Crystal; Symmetry; Functional; E_form [eV atom⁻¹]
ordered K1.5Na0.5TeO3; P-3; r²SCAN+D3(BJ); -1.70